| Compound | Symmetry | Case | Theory | Computed largest energy gap near the Fermi level [eV] | Computed E_LUMO − E_HOMO [eV] |
|---|---|---|---|---|---|
| monoclinic Al3In2P5 | Cm, monoclinic | neutral Al on the In site (site 1 of 2), cell size N_atoms = 30 | HSE06@PBE | 2.017 | 2.017 |